Computed values

| compound | symmetry | method | energy separation to the next valence band of the same spin [eV] |
|---|---|---|---|
| K4Mg3VF12 | Im-3m | r2SCAN+U | 0.00 |